Simulation summary

wurtzite GaN [P63mc], B on Ga's site next to Fe on Ga's site, charge +1, spin 3, about C1 symmetry, nucleus: Ga with 4 N at 1.93 to 1.94 Å, 4.49 Å from the atom with the most spin; DD-PBE0 on HSE06 geometries (remark: a state with opposed spins is lower; not HSE06's ground state; the isotropic part lacks core polarization); isotropic hyperfine parameter a(⁶⁹Ga): -15.9 MHz; dipolar hyperfine coupling T(⁶⁹Ga) (A∥ = A<sub>iso</sub> + 2T): 0.21 MHz
bilayer of α-In2Se3-type Al2Te3 (fourfold side down) sliding from AbBcA BcCaB to AbBcA CaAbC stacking, atomic planes listed from the bottom, A/B/C for anions and a/b/c for cations; r²SCAN+rVV10 (remark: not checked against measurements; rough, as the gap is nearly or fully closed; a change to the β form may be easier than sliding); sliding barrier (out of AbBcA BcCaB stacking): 20.07 meV per unit cell; sliding barrier per area (out of AbBcA BcCaB stacking): 1.389 meV/Å²; sliding barrier (out of AbBcA CaAbC stacking): 15.63 meV per unit cell
amorphous In-Zn oxide (In:Zn = 1:3), In atom (bonded to 5 O; 2.60 Å from the defect) at interstitial H (charge +1; as a hydroxyl; nearest metals Zn at 2.3 Å, Zn at 2.4 Å, In at 2.6 Å, In at 2.8 Å and In at 2.9 Å); r²SCAN (remark: such values missed their lab check, which had only other elements; a learned potential made the glass); indium-115 quadrupolar coupling C_Q: -210 MHz; asymmetry η<sub>Q</sub> of the quadrupole coupling tensor: 0.82
hafnon (hafnium orthosilicate), Fe<sub>i</sub> defect; r²SCAN (remark: a lower state may be missing); number of singly occupied orbitals in the +2 charge state: 4; number of singly occupied orbitals in the +1 charge state: 3; number of singly occupied orbitals in the 0 charge state: 2; number of singly occupied orbitals in the -1 charge state: 1; number of singly occupied orbitals in the -2 charge state: 0.0; Fe site-projected magnetic moment inside the PAW augmentation sphere, defect charge +2: 3.55 μB
PZT 50/50 [R3m, rhombohedral], Au<sub>Zr</sub> defect; DD-RSH-CAM (remark: this charge state isn't settled); Au–O nearest-neighbour bond length for charge -1: 1.96 Å; displacement of Au from the lattice site in charge state -1: 0.24 Å; Au–O nearest-neighbour bond length for charge -2: 1.95 Å; displacement of Au from the lattice site in charge state -2: 1.08 Å; Au–O nearest-neighbour bond length for charge -3: 1.95 Å; displacement of Au from the lattice site in charge state -3: 1.18 Å
a-In–Ga–Zn–O with cation ratio In:Ga:Zn = 2:1:3, Zn atom (bonded to 4 O; 3.71 Å from the defect) at interstitial H (charge -1; as H on metal; nearest metals Zn at 1.5 Å, Zn at 1.8 Å, Zn at 1.9 Å, Zn at 2.9 Å and Zn at 3.4 Å); LAK on r²SCAN geometries (remark: such values missed their lab check; a learned potential made the glass; usually not the lowest form at this charge; includes a lasting rearrangement of the glass); ⁶⁷Zn C_Q: 10.2 MHz
gas-phase fragmentation [Cr(CO)<sub>5</sub>(NH<sub>3</sub>)]⁻ (weakly associated fragments) → [Cr(CO)<sub>5</sub>]⁻ + NH<sub>3</sub>; ωB97M-V//ωB97X-D3(BJ) (remark: not checked against measurements); energy change on dissociation at 0 K: 0.18 eV
clean (111) surface of iridium, band of the antisymmetric deformation of CH3 bonded to N (the higher in wavenumber of 2 such; 2 modes per cell) at the reacting site after the step SiMe3* → SiMe2* + Me* (earlier: SiMe3(NMe2) dissociates at its bond to NMe2), A<sub>cell</sub> = 1.0 nm²; GGA-PBEsol (remark: not checked against measurements; the product may have lower forms); absolute IR intensity A per cell (E-field perpendicular to the surface): 5.5 km/mol
Ni solute at the bcc Mo Σ5 (001) twist grain boundary, one solute per 0.99 nm² of boundary area; r²SCAN (remark: only its sign was checked against measurements); ΔW<sub>sep</sub> per solute atom (Rice-Wang), as-cleaved solute site, negative for embrittlement: 0.00 eV; solute-induced change in work of separation, without solute migration to a more stable surface site: 0.00 J m-2
amorphous oxide of In and Zn in the atomic ratio 5:1, O atom (of a hydroxyl; neighbours In at 2.26 Å (which has 6 O), In at 2.30 Å (5 O), In at 2.33 Å (6 O); H at 1.007 Å; 1.01 Å from the defect) at interstitial H (charge +1; as a hydroxyl; nearest metals In at 2.6 Å, In at 2.7 Å, In at 2.8 Å, In at 2.9 Å and In at 3.0 Å), 1 eV broadening applied, energy calibrant: measured ZnO peak; r²SCAN with a full core hole (remark: not checked against measurements; a learned potential made the glass); cross section at the 1st of 3 maxima in the O K-edge NEXAFS spectrum: 0.85 Mb; X-ray absorption cross-section σ at the 2nd of 3 O K-edge peaks: 1.25 Mb; O K-edge XANES peak cross-section (peak 3 of 3): 0.35 Mb
a-La<sub>2</sub>Si<sub>2</sub>O<sub>7</sub>, reaction Si-O + H2 → Si-H + H-O of one molecule with one Si-O bond, at one 1.63 Å bond of the attacked SiO4 unit, selected for low transition-state energy, the leaving O bound to 1 Si and 2 La at 99° and 124° from the bond; PBE0-D3(BJ) on r²SCAN+rVV10 geometries (remark: the same calculation in r2SCAN+rVV10 missed its lab check on reaction energies; a learned potential made the glass; other bonds change too; the search is unsure in glasses with a metal; includes a lasting rearrangement of the glass); energy of the product minus that of the free molecule plus the empty glass: 0.56 eV
an O vacancy near the interface of SiO2 on Si0.75Ge0.25(110) strained to Si, 0.3 Å into the amorphous SiO2 from interface 1, at a site bonded to 2 Si, Fermi level at the VBM of Si0.75Ge0.25, against O2 molecules; HSE (remark: one site in one model; not checked against measurements); defect formation energy in charge state 0: 4.42 eV
monoclinic zirconium oxide [P2<sub>1</sub>/c, monoclinic], Ge<sub>Zr</sub>-Sc<sub>Zr</sub>, defect charge of -1; r²SCAN (remark: such values missed their lab check); O 1s binding energy shift from the defect-free crystal in the initial-state approximation, for one atom 3.0 Å from the defect centre (lower value of 2 site types at this distance): -0.35 eV; initial-state chemical shift of the oxygen 1s binding energy, referenced to the perfect lattice, for the atom with the higher value of 2 distinct kinds lying 3.0 Å from the centre of the defect: 0.09 eV; O 1s XPS binding energy shift from the pristine host (initial-state approximation, one atom 3.3 Å away from the defect center): -0.81 eV; O 1s XPS binding energy shift from the pristine host (initial-state approximation, one atom 3.7 Å away from the defect center): 0.00 eV; O 1s XPS binding energy shift from the pristine host (initial-state approximation, one atom 3.8 Å away from the defect center): 0.08 eV; O 1s XPS binding energy shift from the pristine host (initial-state approximation, one atom 3.9 Å away from the defect center): -0.37 eV
amorphous In-Ga-Zn oxide (In:Ga:Zn = 3:1:1), O atom (bonded to 1 In, 1 Ga and 2 Zn at 1.88 to 2.22 Å), defect-free, quenched sample 6; HSE06 on r²SCAN geometries (remark: such values missed their lab check; a learned potential made the glass); ¹⁷O quadrupole coupling C_Q (eQV_zz/h): 3.09 MHz
clean (111) surface of rhodium, band of the C-H stretch of CH3 bonded to two Rh (the lower in wavenumber of 2 such; one mode per cell) at the reacting site after the step OMe* → O* + CH3* (earlier: OMe is adsorbed alone), A<sub>cell</sub> = 1.0 nm²; rev-vdW-DF2 (remark: such values missed their lab check in r2SCAN+rVV10; the product may have lower forms); band position (harmonic approximation): 2446 cm-1
(Al, Ta):HfO<sub>2</sub>, antipolar orthorhombic Pbca, Al/(all cations) = 6.25%, Ta/(all cations) = 6.25%, in-plane lattice fixed to the polar phase's (001) plane at -2% biaxial strain, most stable orientation of this phase, one Hf<sub>28</sub>Al<sub>2</sub>Ta<sub>2</sub>O<sub>64</sub> special quasirandom structure; r²SCAN (remark: not checked against measurements); energy referenced to the polar Pca21 film: -7.4 meV per formula unit
hydroxylated rutile SnO<sub>2</sub>(110) (4.7 terminal OH nm⁻², 4.7 bridging OH nm⁻²), reaction O-Sn(NMe2)3* + O3 → O-Sn(NMe2)2(NMeCH2-OOOH)* (oxidant's insertion; following O-H* + Sn(NMe2)4 → O-Sn(NMe2)3* + HNMe2; the grafted Sn is bonded to one O and one OH of the surface), lateral cell area of 1.29 nm²; r²SCAN+rVV10 (remark: not checked against measurements; sensitive to the slab's thickness; the starting surface has a lower form); energy of the product relative to the separated reactants: -2.76 eV
rock-salt tantalum monocarbide [Fm-3m, cubic], F<sub>i</sub> defect, at the global minimum of its migration energy profile; RPBE (remark: not checked against measurements); P<sub>min</sub>, lowest principal value of the elastic dipole tensor P<sub>ij</sub> (P > 0 for expansion): 16.3 eV; median of the three elastic dipole tensor eigenvalues (positive when the crystal tends to expand): 28.8 eV; elastic dipole tensor, max. principal value (> 0 for expansion): 36.6 eV
clean surface of HfO<sub>2</sub> in the amorphous phase, surface Hf atom (bonded to 5 O, and to O of the adsorbate; 2.0 Å below the adsorbate-free surface's top heavy atom) beside intact adsorbed EtOH, surface concentration Γ = 0.84 nm⁻²; PBEsol ΔSCF on r²SCAN+rVV10 geometries (remark: its lab check passed, but had no case like this; one small patch, and a learned potential made the glass; its calibration, in a metal, may not carry over; at best metastable, as a reacted form is lower; less sure for a transition metal in a compound); Hf 4f7/2 core ionization energy (relative to the vacuum level of the surface with no adsorbate, calibrated using one experimental peak): 21.54 eV
beta-Ga2O3 [C2/m], Ti on Ga's site next to a vacancy of Ga, charge +1, spin 1/2, on the Ga site with 4 O at a mean 1.84 Å and the Ga site with 4 O at a mean 1.84 Å, about C2 symmetry, nucleus: O with 2 Ga at 1.87 to 2.03 Å and 1 Ti at 2.05 Å, 3.15 Å from the atom with the most spin, mean of 2 alike; DD-PBE0 on HSE06 geometries (remark: the ground state is unsure; may be spin-contaminated); ¹⁷O hyperfine coupling (A<sub>xx</sub> + A<sub>yy</sub> + A<sub>zz</sub>)/3: 55.7 MHz; ¹⁷O anisotropic HFCC A<sub>aniso</sub> (A∥ = A<sub>iso</sub> + 2A_aniso): 81.6 MHz; nuclear quadrupole coupling constant of ¹⁷O: -6.05 MHz; net spin within the atom's Voronoi cell: -0.503 electrons
amorphous In-Zn oxide (In:Zn = 1:5), O atom (neighbours Zn at 1.92 Å (which has 4 O), Zn at 1.98 Å (4 O), In at 2.18 Å (6 O), In at 2.20 Å (6 O)), defect-free, quenched sample 1, 1 eV broadening, energy scale calibrated to ZnO's measured peak; LAK with a full core hole on r²SCAN geometries (remark: such values missed their lab check; a learned potential made the glass); rising-edge energy at 0.25 Mb in the O K-edge absorption spectrum: 531.76 eV; center of mass of the O K-edge XAS spectrum between 528 and 548 eV: 538.47 eV; O K-edge NEXAFS peak position (1st of 2): 534.5 eV; O K-edge absorption peak energy (2nd of 2 peaks): 538.0 eV
Si<sub>3</sub>N<sub>4</sub> on (001) silicon, N atom (bonded to 3 Si at 1.68 to 1.72 Å; 3.4 Å from the defect's centre; 3.8 Å into the amorphous Si3N4 from the other interface) at interstitial H (charge +1; 4.2 Å into the amorphous Si3N4 from the interface) in a stack; PBEsol ΔSCF on HSE06 geometries (remark: atoms' shifts narrowly missed their lab check; one small model of the interface); E<sub>B</sub>(N 1s, with defect) − E<sub>B</sub>(N 1s, same atom without defect): 0.80 eV; N 1s binding-energy shift excluding final-state screening, vs. the same atom with no defect: 0.76 eV; final-state term of ΔE<sub>B</sub>(N 1s) relative to the same atom in the defect-free model: 0.04 eV
product complex of the gas-phase silylation MoH2Cp2 + Si2Cl6 → MoH(SiCl3)Cp2 + SiHCl3, singlet state; ωB97X-D3(BJ); r(Mo–H) of the scissile bond: 4.02 Å; Mayer bond order of the Mo–H bond broken in the reaction: 0.00; Si···Si separation for the bond broken by the reaction: 4.58 Å; Mayer bond order of the Si-Si bond cleaved in the reaction: 0.00; d(Mo–Si) for the bond formed by the reaction: 2.45 Å; Mo-Si MBO (bond formed on reaction): 0.95
CH<sub>2</sub>C(ads) → CHC(ads) + H(ads) on NiSi(010) (Ni/Si termination, b < a < c); r²SCAN+rVV10//rev-vdW-DF2 (remark: the same calculation in rev-vdW-DF2 missed its lab check); E<sub>a</sub> from the adsorbed reactant: 1.47 eV
monoclinic (P21/c) HfO2 with Mg on 6.25% of the cation sites and Nb on 12.5% of the cation sites, stress-free, one quasi-random Hf26Nb4Mg2O64 cell; r²SCAN+rVV10; CN_eff(O): 3.4; average bond length l<sub>av</sub> of O: 2.111 Å
pyridine adsorbed on bare Ge(111), with adatoms and rest atoms (2×2), 0.60 intact molecules per nm²; ωB97M-V//r²SCAN+rVV10 (remark: the same calculation in r2SCAN+rVV10 missed its lab check); adsorption energy, defined as E(adsorbate/surface) − E(surface) − E(free adsorbate): -0.99 eV
amorphous Ga-Zn oxide (Ga:Zn = 1:5), Ga atom (bonded to 4 O; 3.80 Å from the defect) at an O vacancy (charge 0; the missing O was bonded to 1 Ga and 3 Zn; nearest metals Ga at 1.6 Å, Zn at 1.7 Å, Zn at 2.6 Å, Zn at 2.8 Å and Ga at 3.2 Å); HSE06 on r²SCAN geometries (remark: such values missed their lab check; a learned potential made the glass); ⁷¹Ga NMR quadrupolar coupling parameter C_Q: -9.0 MHz
α-aluminium oxide, Mg<sub>Al</sub>-Y<sub>Al</sub>, charge +1, spin 1, about C1 symmetry, nucleus: O with 4 Al at 1.88 to 2.05 Å, 2.44 Å from the atom with the most spin; PBEsol on HSE06 geometries; ¹⁷O hyperfine coupling (A<sub>xx</sub> + A<sub>yy</sub> + A<sub>zz</sub>)/3: -6.66 MHz; ¹⁷O anisotropic HFCC A<sub>aniso</sub> (A∥ = A<sub>iso</sub> + 2A_aniso): -15.4 MHz; nuclear quadrupole coupling constant of ¹⁷O: -1.47 MHz; net spin within the atom's Voronoi cell: 0.190 electrons
MgF2(110), ligand transfer F* + AlCl(CH3)2 → CH3* + AlFCl(CH3), which hands CH3 to a top Mg atom (originally bonded to 5 F; already with 1 CH3 in place of as many F), 1.58 nm² cell; rev-vdW-DF2//r²SCAN+rVV10 (remark: not checked against measurements); adsorption energy E<sub>ads</sub> prior to reaction, with negative values for exothermic adsorption: -1.69 eV
the reaction SiH3CH3* → CH3* + SiH3* on Si-terminated PtSi(011) (axes b < a < c) precovered with 3.8 CH2CHCH2 per nm², 1.58 nm² cell; harmonic transition-state theory on rev-vdW-DF2 (remark: this method missed its lab check on clean surfaces' barriers; the barrier may be too high, as the path starts above the reactants' lowest state); 200 °C forward rate constant, log10(k/s⁻¹): -12.6; 300 °C forward rate constant, log10(k/s⁻¹): -8.5; 400 °C forward rate constant, log10(k/s⁻¹): -5.6; log10 k<sub>b</sub> (s⁻¹ per site, unit coverages) at 300 °C: -11.6; log10 of the reactive sticking probability at 300 °C, assuming no blocking by the layer: -20.7
silicon, Ga<sub>Si</sub>-Ga<sub>Si</sub>, spin magnetic moments of 0 and 1 μB in charge states 0 and -1, respectively; DD-r²SCAN (remark: such values missed their lab check); vertical luminescence energy for conduction-band electron capture, initial defect charge 0: 0.38 eV; vertical absorption energy for exciting an electron from the defect at charge -1 to the conduction band: 0.89 eV; photon energy of vertical emission on hole capture at charge -1, if radiative: 0.26 eV; vertical photoionization energy for hole emission from charge state 0: 0.77 eV
single F adatom on the Nb(100) surface; transition-state theory on RPBE with r²SCAN+rVV10's prefactor (remark: the same calculation in r2SCAN+rVV10 missed its lab check on barriers); hopping rate per path in the easiest direction at 25 °C: 3.9e+10 s⁻¹; hopping rate per path in the easiest direction at 100 °C: 1.1e+11 s⁻¹; hopping rate per path in the easiest direction at 250 °C: 3.9e+11 s⁻¹